LAK on r²SCAN geometries predicts that an In atom (bonded to 6 O at 2.07 to 2.24 Å) in underdense amorphous InGaZnO4 of density 5.24 g/cm³ (defect-free, melt-quenched sample 1) (remark: such values missed their lab check, which had only other elements; a learned potential made the glass) has a ¹¹⁵In quadrupolar coupling constant C_Q of 183 MHz.
RPBE//rev-vdW-DF2 gives chd ligand loss on Ir(111) (IrO(chd)* → IrO* + chd*) (chd: 1,3-cyclohexadiene) (remark: this method puts whole depositions too far uphill) a reaction energy relative to isolated adsorbed species, without coadsorbate interactions of -0.74 eV.
ωB97M-V//ωB97X-D3(BJ) gives gaseous IrCl (name: iridium monochloride) (remark: not checked against measurements; includes a large, rough spin-orbit shift; a ground state's spin is unsure) an adiabatic electron affinity E_ea of 1.75 eV and an anion vertical detachment energy of 1.93 eV.
DFT (LDA) gives wurtzite AlN alloyed with Be and Si at 4.17% and 4.17% of the cation sites, respectively (σ = 0, monodomain, single SQS configuration, Al44Be2Si2N48) (remark: not checked against measurements) a second-order elastic constant C11 of 398 GPa, a second-order elastic constant C12 of 143 GPa, a second-order elastic constant C13 of 112 GPa, a second-order elastic constant C33 of 373 GPa and a second-order elastic constant C44 of 117 GPa.
DFT-PBEsol predicts that yttrium-doped wurtzite AlN (16.7% of cation sites) ((0001) monodomain film, in-plane biaxial strain +2%, a single quasi-random Al40Y8N48 configuration) (remark: not checked against measurements) has a second-order elastic constant C11 of 278 GPa, a second-order elastic constant C12 of 117 GPa, a second-order elastic constant C13 of 111 GPa, a second-order elastic constant C33 of 231 GPa and a second-order elastic constant C44 of 99 GPa.
r²SCAN+rVV10 predicts that substitutional O at an inner N site in a freestanding MoSi2N4 monolayer (remark: depends on the cell's size; not checked against measurements) has a formation energy when neutral (from O2 gas and N2 gas) of -0.59 eV.
r²SCAN-D4//ωB97X-D3(BJ) predicts that the gas-phase dissociation Te(SiMe3)2 → Te(SiMe3) + SiMe3 (remark: not checked against measurements) has a 0 K bond dissociation energy of 2.79 eV.
ωB97M-V//ωB97X-D3(BJ) gives the gas-phase dissociation GaMe2(NC4H8)⁺ → GaMe(NC4H8) + CH3⁺ (ligand: pyrrolidino) (remark: not checked against measurements) a fragmentation energy at 0 K of 5.89 eV.
RPBE predicts that Rh lattice-matched in-plane to an Ni(110) substrate (remark: the same calculation in r2SCAN+rVV10 missed its lab check on wetting) has an energy change per atom on transferring metal from its unstrained bulk to monolayer 1 (negative when it wets) of 0.16 eV, a formation energy per atom of monolayer 2 relative to the unstrained bulk metal of 0.30 eV, a γ(1 ML/substrate) − γ(bare substrate), with μ_metal = E_bulk of 0.28 J/m2, a per-atom atomization energy of the first adsorbed monolayer, to free atoms and the bare substrate of 4.83 eV and an E_buried − E_overlayer per film atom, for the first monolayer under the top substrate layer of -0.05 eV.
rev-vdW-DF2 predicts that a 4-monolayer-thick MoSe2 film stacked AbA/BcB/CbC/BcB from bottom to top (sites labeled bottom to top, uppercase for anions and lowercase for cations) (remark: not checked against measurements) has a valence band edge referenced to the upper vacuum level of -5.252 eV and a conduction-band minimum (CBM) measured from the upper-surface vacuum level of -4.318 eV.
r²SCAN+rVV10//PBE0-D3(BJ) gives the gas-phase reaction AlHCl2 → AlCl + HCl (remark: the same calculation in ωB97M-V missed its lab check) a molar reaction enthalpy at 298 K of 235.0 kJ/mol.
ωB97M-V//ωB97X-D3(BJ) predicts that the reaction SiH3(NCO)(g) → SiH2(NCO)(g) + H(g) (remark: not checked against measurements) has a 0 K bond dissociation energy of 3.93 eV.